At the MACE-MPA-0 (machine-learned potential) level, VCu₃ (space group P6₃/mmc) (remark: not the ground state; without LO-TO splitting) shows a maximum zone-center phonon frequency (no LO-TO splitting) of 227 cm⁻¹.